Simulation summary

* wurtzite AlN in P63mc, Be on Al's site next to Y on Al's site, charge 0, spin 1/2, about C1 symmetry, nucleus: Be with 4 N at 1.79 to 1.83 Å, part of the defect, 1.83 Å from the atom with the most spin: HSE06 hybrid DFT Np↑ − Np↓ in the atom's PAW sphere -0.003 electrons
* HfO₄Zr in Pc, No. 7, N–N defect pair (N_{O}–N_{O}), polar orthorhombic phase, Hf and Zr in alternate (001) planes, charge +3, spin 1/2, on the O site with 2 Hf and 1 Zr at a mean 2.11 Å and the O site with 2 Hf and 2 Zr at a mean 2.19 Å, about C1 symmetry, nucleus: N with 1 N at 1.17 Å, 1 Hf at 2.21 Å and 1 Zr at 2.26 Å, part of the defect, 1.17 Å from the atom with the most spin: HSE06 hybrid DFT Np↑ − Np↓ in the atom's PAW sphere 0.189 electrons
* tetragonal O₃SrTi in I4/mcm, No. 140, H–Mg defect pair (Hᵢ–Mg_{Ti}), charge 0, spin 1/2, about C1 symmetry, nucleus: O with 1 Ti at 2.02 Å, 1 Mg at 2.05 Å and 3 Sr at 2.77 to 2.81 Å, with the most spin: HSE06 hybrid DFT (remark: this charge is never the stable one; some of the distortion may be the host's own) Np↑ − Np↓ in the atom's PAW sphere 0.608 electrons
* wurtzite GaN in P6₃mc, No. 186, Mn–As defect pair (Mn_{Ga}–As_{N}), charge +2, spin 1, about C3v symmetry, nucleus: N with 1 Mn at 1.81 Å and 3 Ga at 2.01 to 2.03 Å, 1.81 Å from the atom with the most spin, mean of 3 alike: HSE06 hybrid DFT Np↑ − Np↓ in the atom's PAW sphere -0.083 electrons
* ferroelectric orthorhombic HfO₂, C–C defect pair (C_{O}–C_{O}), charge +1, spin 1/2, on the O site with 4 Hf at a mean 2.18 Å and the O site with 4 Hf at a mean 2.18 Å, about C1 symmetry, nucleus: O with 4 Hf at 2.12 to 2.26 Å, 2.82 Å from the atom with the most spin: HSE06 hybrid DFT (remark: the electron may be partly the host's own) Np↑ − Np↓ in the atom's PAW sphere 0.010 electrons
* β-N₄Si₃ in P6₃/m, No. 176, Ti–Mg defect pair (Ti_{Si}–Mg_{Si}), charge -1, spin 1/2, about C1 symmetry, nucleus: N with 3 Si at 1.73 to 1.77 Å, 2.85 Å from the atom with the most spin: HSE06 hybrid DFT Np↑ − Np↓ in the atom's PAW sphere 0.060 electrons
* HfSiO4 in I41/amd, Co on Hf's site, charge 0, spin 5/2, about Cs symmetry, nucleus: O with 1 Si at 1.62 Å, 1 Co at 2.10 Å and 1 Hf at 2.10 Å, 2.1 Å from the atom with the most spin, mean of 2 alike: HSE06 hybrid DFT Np↑ − Np↓ in the atom's PAW sphere 0.114 electrons
* monoclinic ZrO2 in P21/c, Al on Zr's site next to Al on Zr's site, charge -1, spin 1/2, about C1 symmetry, nucleus: O with 1 Al at 1.84 Å and 2 Zr at 2.19 to 2.23 Å, 2.4 Å from the atom with the most spin: HSE06 hybrid DFT (remark: this charge is never the stable one) Np↑ − Np↓ in the atom's PAW sphere 0.152 electrons
* MgO in Fm-3m, Hf on Mg's site, charge 0, spin 1, about C2h symmetry, nucleus: O with 5 Mg at 2.02 to 2.18 Å and 1 Hf at 2.22 Å, 2.22 Å from the atom with the most spin, mean of 2 alike: HSE06 hybrid DFT Np↑ − Np↓ in the atom's PAW sphere 0.026 electrons
* wurtzite OZn, vacancy–Na defect pair (v_{O}–Na_{Zn}), charge 0, spin 1/2, about Cs symmetry, nucleus: O with 4 Zn at 1.93 to 2.01 Å, 4.6 Å from the atom with the most spin: HSE06 hybrid DFT (remark: this charge is never the stable one) Np↑ − Np↓ in the atom's PAW sphere 0.017 electrons
* tetragonal GeO₂, vacancy–N defect pair (v_{O}–N_{O}), charge 0, spin 1/2, about C2v symmetry, nucleus: O with 3 Ge at 1.87 to 1.93 Å, 3.99 Å from the atom with the most spin, mean of 4 alike: HSE06 hybrid DFT (remark: this charge is never the stable one) Np↑ − Np↓ in the atom's PAW sphere 0.008 electrons
* α-Al₂O₃ in R-3c, No. 167, Zn–N defect pair (Zn_{Al}–N_{O}), charge -1, spin 1/2, about C1 symmetry, nucleus: O with 4 Al at 1.85 to 1.99 Å, 2.63 Å from the atom with the most spin: HSE06 hybrid DFT Np↑ − Np↓ in the atom's PAW sphere 0.027 electrons
* monoclinic Ga₂O₃, vacancy–In defect pair (v_{Ga}–In_{Ga}), charge -2, spin 1/2, on the Ga site with 4 O at a mean 1.84 Å and the Ga site with 6 O at a mean 2.00 Å, about Cs symmetry, nucleus: O with 4 Ga at 1.87 to 2.10 Å, 2.72 Å from the atom with the most spin, mean of 2 alike: HSE06 hybrid DFT Np↑ − Np↓ in the atom's PAW sphere 0.023 electrons
* anatase O₂Ti in I4₁/amd, No. 141, Co atom occupying a Ti lattice site (Co_{Ti}), charge 0, spin 1/2, about C2v symmetry, nucleus: O with 1 Co at 1.88 Å and 2 Ti at 1.94 to 2.00 Å, 1.88 Å from the atom with the most spin, mean of 2 alike: HSE06 hybrid DFT (remark: a lower, rearranged state exists) Np↑ − Np↓ in the atom's PAW sphere 0.006 electrons
* zinc-blende BN, Be–Be defect pair (Be_{B}–Be_{B}), charge -1, spin 1/2, about C2v symmetry, nucleus: N with 4 B at 1.55 to 1.57 Å, 2.47 Å from the atom with the most spin, mean of 4 alike: HSE06 hybrid DFT Np↑ − Np↓ in the atom's PAW sphere 0.024 electrons
* α-quartz SiO2 in P3221, interstitial K, charge 0, spin 1/2, about C1 symmetry, nucleus: O with 2 Si at 1.59 to 1.72 Å and 1 K at 2.46 Å, 1.72 Å from the atom with the most spin: HSE06 hybrid DFT (remark: this charge is never the stable one) Np↑ − Np↓ in the atom's PAW sphere 0.010 electrons
* rutile O₂Sn in P4₂/mnm, No. 136, In atom occupying a Sn lattice site (In_{Sn}), charge 0, spin 1/2, about Cs symmetry, nucleus: O with 2 Sn at 2.15 to 2.17 Å and 1 In at 2.29 Å, with the most spin: HSE06 hybrid DFT Np↑ − Np↓ in the atom's PAW sphere 0.709 electrons
* bixbyite In₂O₃ in Ia-3, No. 206, Ti–Mg defect pair (Ti_{In}–Mg_{In}), charge +1, spin 1/2, on the In site with 6 O at a mean 2.18 Å and the In site with 6 O at a mean 2.19 Å, about C1 symmetry, nucleus: O with 1 Ti at 1.93 Å and 3 In at 2.32 to 2.48 Å, 2.25 Å from the atom with the most spin: HSE06 hybrid DFT (remark: a lower, rearranged state exists) Np↑ − Np↓ in the atom's PAW sphere 0.266 electrons
* ZB AsGa, Se–O defect pair (Se_{As}–O_{As}), charge +1, spin 1/2, about Cs symmetry, nucleus: O with 3 Ga at 2.01 to 2.02 Å, part of the defect, 2.98 Å from the atom with the most spin: HSE06 hybrid DFT (remark: this charge is never the stable one) Np↑ − Np↓ in the atom's PAW sphere 0.035 electrons
* C-type O₃Y₂, vacancy–N defect pair (v_{Y}–N_{O}), charge 0, spin 1, on the Y site with 6 O at a mean 2.28 Å, about C1 symmetry, nucleus: O with 1 N at 1.26 Å and 2 Y at 2.61 to 2.63 Å, 1.26 Å from the atom with the most spin: HSE06 hybrid DFT Np↑ − Np↓ in the atom's PAW sphere 0.428 electrons